Calculated properties

Within DFT-PBEsol, Y$_3$CuAl$_3$Si$_2$ (P$\bar{6}$2m, No. 189) is found to have a softest optical mode frequency at q = 0 (negative if unstable) of 125.9 cm⁻¹. Within DFT-PBEsol, I substituting for Te in rock-salt GaTe (Fm-3m) (1 in 16) (remark: doubtful) is found to have a substitution energy E$_{sub}$ of -0.11 eV. Within DFT-PBEsol, the (001) surface of CaMgGe (P4/nmm) (14.6 Å film) is found to have an E$_{surf}$ of 0.56 J/m^2. Within DFT-HSE06, a (11$\bar{2}$0)-oriented surface of KPtO$_6$I (P312, No. 149) (7.8 Å thick layer) is found to have a theoretical direct gap E$_g$,dir of 2.146 eV.